Crystal	Space group	Case	Theory	Remark	Result
amorphous In-Ga-Zn-O (In:Ga:Zn = 2:3:1)	-	O atom (bonded to 2 Ga and 2 Zn; 2.64 Å from the defect) at an O vacancy holding one H (charge -1; as H on metal; the missing O was bonded to 1 In and 2 Ga; nearest metals Ga at 2.0 Å, In at 2.1 Å, Ga at 2.2 Å, Ga at 2.6 Å and Ga at 3.4 Å)	r2SCAN	such values missed their lab check; a learned potential made the glass; it may ionize in a larger cell; metals trap two of the electrons, and in HSE06 such forms are almost never as stable as charge +1	NQCC C_Q for ¹⁷O -1.99 MHz; asymmetry parameter of the nuclear quadrupole interaction 0.35
Si(100)-(2×1):Cl with one Cl on each dimer atom	-	etch step (*Ge)2(*SiCl)SiCl + Cl(g) → (*Ge)2SiCl2 + *SiCl• (Cl• breaking the Si-Si dimer bond; Ge in place of two of the site's Si neighbours), surface area of 1.18 nm² per cell	r2SCAN+rVV10	other bonds change too; without the halogen atom's spin-orbit coupling	zero-point vibrational energy correction to the reaction energy, separated reactants to product 0.03 eV
gas-phase reaction SiI4 + H2S → SiI3(SH) + HI	-	-	transition-state theory on PBE0-D3(BJ)	not checked against measurements; the barrier from the reactants' complex may be much higher	log10 of the reaction frequency per molecule (s⁻¹) in 100 Pa of co-reactant at 200 °C -9.7; log10 of the reaction frequency per molecule (s⁻¹) in 100 Pa of co-reactant at 300 °C -7.4; log10 of the reaction frequency per molecule (s⁻¹) in 100 Pa of co-reactant at 400 °C -5.8
gas-phase dissociation nOctSH → CH2CH2CH2CH2CH2CH2SH + C2H5	-	parent molecule: 1-octanethiol	ωB97M-V//ωB97X-D3(BJ)	not checked against measurements	bond dissociation energy at 0 K 3.74 eV
isolated neutral Li–Cl atom pair	-	ΔE = E_pair − ΣE_atom, lowest electronic state identified	scalar-relativistic Hartree-Fock	not checked against measurements	pair interaction energy at an interatomic distance of 1.2 Å 8.007 eV; pair interaction energy at an interatomic distance of 1.3 Å 3.935 eV; pair interaction energy at an interatomic distance of 1.4 Å 1.113 eV; pair interaction energy at an interatomic distance of 1.5 Å -0.789 eV
amorphous InGaZnO4	-	O atom (bonded to 1 In and 2 Ga; 2.56 Å from the defect) at an O vacancy holding one H (charge +1; as H on metal; the missing O was bonded to 3 In and 1 Ga; nearest metals In at 2.2 Å, Ga at 2.3 Å, In at 2.3 Å, In at 2.7 Å and Ga at 3.6 Å)	HSE06 on r2SCAN geometries	such values missed their lab check; a learned potential made the glass	NQCC C_Q for ¹⁷O 5.43 MHz
Cu	Fm-3m	[010]-oriented step edge on the (100) face, obtained from the unreconstructed stepped (401) surface with single-layer steps and 7.1 Å terraces	RPBE on rescaled PBEsol geometries	such dipoles came out smaller than the few measured ones	step-induced dipole moment μ per edge repeat (μ > 0 lowers the work function) 0.092 D
Mo in place of one Ru atom 3.0 Å below the Ru(10-10) surface	-	-	r2SCAN+rVV10 on rescaled rev-vdW-DF2 geometries	the same calculation in rev-vdW-DF2 missed its lab check on pure metals	formation energy of substitutional Mo on the Ru site (referenced to the elemental solids) -0.46 eV; segregation energy relative to the equivalent site 4.6 Å below the surface (negative if this site is favored) -0.21 eV
breakup of a free In(OH) molecule into atomic indium and OH⁻ on electron capture	-	-	PBE0-D3(BJ)//ωB97X-D3(BJ)	not checked against measurements	0 K thermochemical threshold energy 2.30 eV
clean Mo(110)	-	reaction BCl3 → BCl2* + Cl* (dissociative adsorption), A = 1.12 nm² per surface cell	r2SCAN+rVV10	-	d(B–Cl) at the TS (bond cleaved) 2.14 Å; lower bound on the imaginary frequency of the transition state 218 cm⁻¹
Ti(CH3)Cl_ad → Ti(CH3)_ad + Cl_ad on TiSi2(021) (C49 phase, Si termination, axes b > c > a)	-	-	harmonic transition-state theory on optB88-vdW//rev-vdW-DF2	the same calculation in rev-vdW-DF2 missed its lab check on barriers	log10 k_fwd (s⁻¹) at 200 °C 4.8; log10 k_fwd (s⁻¹) at 300 °C 6.3; log10 k_fwd (s⁻¹) at 400 °C 7.3; log10 of the reverse rate constant in s⁻¹ at 300 °C, per site at unit coverages 9.5
a-SiO2 (4.1 OH/nm²)	-	band of the antisymmetric Si-Cl stretch of Cl bonded to Si (one mode per cell) at the reacting site before the step O-SiHCl2* + H2O → O-SiHCl(OH)* + HCl (earlier: SiHCl3 binds at O-H and loses Cl as HCl), in-plane cell area of 1.5 nm²	rev-vdW-DF2	one small patch, and a learned potential made the glass	average length of the stretching bonds 2.053 Å
dissociative attachment of a free electron to an isolated AuI molecule to form Au⁻ and I	-	-	r2SCAN-D4//ωB97X-D3(BJ)	not checked against measurements; includes a large, rough spin-orbit shift	0 K thermochemical threshold energy 0.18 eV
fluorinated monoclinic-phase ZrO2(-111) in a rearranged configuration carrying F, with O atoms replaced at an areal density of 1.5 nm⁻², each by 2 F	-	reaction O(surface) + F2(g) → 2 F(surface) + 1/2 O2(g), surface area of 1.33 nm² per cell	r2SCAN+rVV10	not checked against measurements; a rebuilt layer, which a real surface needn't reach	mean ΔE_rxn from zero up to this coverage -4.43 eV
amorphous In-Ga-Zn-O (In:Ga:Zn = 2:2:1)	-	O atom (bonded to 1 In and 2 Ga at 1.82 to 2.11 Å), undefected host, quenched structure no. 2	r2SCAN with semicore states	such values missed their lab check; a learned potential made the glass	NQCC C_Q for ¹⁷O 4.74 MHz
hydrogenated amorphous SiCN with 39 atomic percent hydrogen (simulated as Si36N22C28H54)	-	reaction Si-H + H2O → Si-OH + H2 of one molecule with one Si-H bond, attack at Si bearing 1 H and 3 C, leaving H attached to 1 Si, one 1.49 Å bond chosen as representative	PBE0-D3(BJ) on r2SCAN+rVV10 geometries	not checked against measurements; the glass is a bond-switching model	encounter complex energy relative to the infinitely separated molecule and glass -0.32 eV
β-Si3N4(0001) with surface group densities of 6.0 nm⁻² for NH2 and 6.0 nm⁻² for NH	-	etch step (*N)2(*NH)TiF + H2O(g) → (*N)2TiF(OH)···*NH2 (H2O adding across the Ti-N back bond (to *NH); Ti in place of the reacting Si atom), simulation cell of 1.50 nm²	RPBE//r2SCAN+rVV10	r2SCAN+rVV10 missed its lab check on barriers	E_act (adsorbed reactants → TS) 1.17 eV; ΔETS vs. isolated reactants 0.91 eV; reverse activation energy 0.63 eV
amorphous In-Ga-Zn-O (In:Ga:Zn = 5:1:3)	-	O atom (bonded to 4 In at 2.16 to 2.35 Å), undefected host, quenched structure no. 1	r2SCAN	such values missed their lab check; a learned potential made the glass	NQCC C_Q for ¹⁷O -2.34 MHz; asymmetry parameter of the nuclear quadrupole interaction 0.29
Ni-site Ti at the [1-10] symmetric tilt Σ3 (112) grain boundary in CsCl-type NiAl	-	solute at its minimum-energy site, area per solute 0.80 nm²	r2SCAN	-	minimum Ti-Al distance from the solute 2.52 Å; minimum Ti-Ni distance from the solute 2.72 Å; Bader charge of solute Ti 0.96 e; Hirshfeld-partitioned magnetic moment of solute Ti 0.00 Bohr magnetons; site volume of the Ti solute from Voronoi tessellation 13.3 Å³
clean W(110)	-	ordered monolayer of the alkyne C8H6 (R-C≡CH → RCC* + ½ H2, R = phenyl), Γ = 4.04 molecules nm⁻², 2/cell	rev-vdW-DF2	this kind of calculation missed its lab check; such changes were mostly too negative	ΔWF upon coating -1.05 eV
amorphous Al2O3 surface with an OH density of 7.2 nm⁻²	-	MoCl5 adsorbed on a full inhibitor layer of methanesulfonic acid (bound by MeSO3H + OH* → CH3SO3* + H2O; 3.6 per nm²), A = 1.11 nm² per cell	HSE06-D3(BJ)//r2SCAN+rVV10	not checked against measurements; one patch of a glass that a learned potential made; the slab has a lower form	adsorption energy for molecular (undissociated) adsorption, negative if favorable -1.23 eV
H loss from C2H5Br⁺ to give CH3CHBr⁺ in the gas phase	-	parent molecule: bromoethane	ωB97M-V//ωB97X-D3(BJ)	not checked against measurements	reaction energy for dissociation at 0 K 1.75 eV
cubic rocksalt (B1) GaN with magnesium and zirconium substituting 16.7% and 16.7% of the cations, respectively	-	no applied stress, one SQS realization with cell contents Ga32Mg8Zr8N48	r2SCAN+rVV10	-	effective coordination number of gallium 5.8; mean bond length around Ga 2.127 Å; effective coordination number of zirconium 5.9; mean bond length around Zr 2.188 Å; effective coordination number of magnesium 5.8; mean bond length around Mg 2.193 Å
Ga2O3 in the amorphous phase	-	Ga atom (bonded to 5 O; 3.87 Å from the defect) at an O vacancy (charge 0; the missing O was bonded to 3 Ga; nearest metals Ga at 1.7 Å, Ga at 1.9 Å, Ga at 3.1 Å, Ga at 3.2 Å and Ga at 3.7 Å)	r2SCAN	not checked against measurements; a learned potential made the glass; includes a lasting rearrangement of the glass; with the core hole its sign may differ	initial-state chemical shift of the Ga 1s binding energy from its mean in the defect-free film -0.16 eV; initial-state Ga 1s core-level shift (CLS) from the same atom's binding energy in the pristine structure -0.26 eV
reorganized amorphous HfO2 surface with F after removal of 5.0 O/nm² and addition of 2 F in place of each	-	surface area of 1.20 nm² per cell	HSE06//r2SCAN+rVV10	a rebuilt layer, which a real surface needn't reach; one patch of a glass that a learned potential made	valence-band maximum (VBM) of the upper half-slab on the absolute vacuum scale -9.23 eV; local LUMO energy in the slab's upper half (vacuum level as zero) -3.88 eV
fragmentation of adsorbed SiH3CH3 into CH3 and SiH3 adspecies on Si-terminated CoSi2(111)	-	-	optB88-vdW//rev-vdW-DF2	not checked against measurements	ΔE of reaction with adsorbates at infinite separation -0.61 eV
aqueous [Co(NH3)4(H2O)2]³⁺	-	octahedral, singlet	ωB97M-V/SMD//B3LYP-D4 with no outer waters	-	lowest Wiberg bond order from Co to ammonia 0.41; highest Wiberg bond order from Co to ammonia 0.49; Co–OH₂ bond order (Wiberg) 0.27
a shorted capacitor of polar (Pca21) Hf0.5Zr0.5O2 (001) between W(110) electrodes	-	8 cation planes thick, ordered alloy, bcc W strained to fit the film, abrupt single-domain model, polarization counted from cubic fluorite, with 1/2 F added for each outermost cation at its top interface, polarized away from the top interface	PBEsol on r2SCAN+rVV10 geometries	not checked against measurements; includes any change in the interface's reconstruction	energy change from the stoichiometric interface (relative to F2 at 0 K, uncorrected) -3.60 eV per F added
gaseous MnCp2	-	name: bis(cyclopentadienyl)manganese	r2SCAN-D4//ωB97X-D3(BJ)	a ground state's spin is unsure	electronic energy of the sextet relative to the doublet 0.24 eV
the gas-phase dissociative electron attachment e⁻ + ClO3F → ClO3 + F⁻	-	-	ωB97M-V//ωB97X-D3(BJ)	not checked against measurements	0 K thermochemical threshold energy -0.59 eV
gas-phase oxidative addition IrCp(CO) + HI → IrHCpI(CO)	-	-	r2SCAN-D4 on a saddle from the learned potential OrbMol-v2	not checked against measurements; DFT didn't confirm this saddle; strong spin-orbit coupling is left out	transition-state electronic energy relative to the separated reactants (triplet path) 0.0 kJ/mol
the reaction HI* → H* + I* on Si-terminated IrSi(011) (axes b < a < c)	-	-	r2SCAN+rVV10//rev-vdW-DF2	the same calculation in rev-vdW-DF2 missed its lab check; the saddle is mainly another motion than the bond's breaking	reaction barrier measured from the adsorbed reactant 0.09 eV; saddle-point energy with respect to the gaseous reactant -0.38 eV